DFT results

With the Boltzmann equation for a metal (r²SCAN, scaled by Ziman's formula, with PBEsol's spin-orbit correction), we obtain for Hf$_6$PtSb$_2$ (P$\bar{6}$2m, No. 189) a phonon-limited resistivity at 77 K by Ziman's formula in r2SCAN, with any correction for spin-orbit coupling of 8.50 μΩ cm. Calculations on Mg16Al12Sn (I-43m) with the Boltzmann equation for a metal (r²SCAN, scaled by Ziman's formula, with PBEsol's spin-orbit correction) yield a phonon-limited resistivity at 77 K by Ziman's formula in r2SCAN, with any correction for spin-orbit coupling of 4.60 μΩ cm. With the Boltzmann equation for a metal (r²SCAN, scaled by Ziman's formula, with PBEsol's spin-orbit correction), we obtain for ordered Hf$_{0.75}$Zr$_{0.25}$C (Pm$\bar{3}$m, No. 221) a phonon-limited resistivity at 77 K by Ziman's formula in r2SCAN, with any correction for spin-orbit coupling of 1.14 μΩ cm. With the Boltzmann equation for a metal (r²SCAN, scaled by Ziman's formula, with PBEsol's spin-orbit correction), we obtain for CuGeAsTe (R3m) a phonon-limited resistivity at 77 K by Ziman's formula in r2SCAN, with any correction for spin-orbit coupling of 9.74 μΩ cm.